compound & space group & case & method & calculated energy gap [eV] \\
\hline
Pt$_2$RhSc & P4/mmm & [100] axis strained uniaxially by +1% & r2SCAN meta-GGA & 0.0 \\
KMgBN$_{2}$ & I-4m2 & - & HSE06 hybrid DFT & 2.2 \\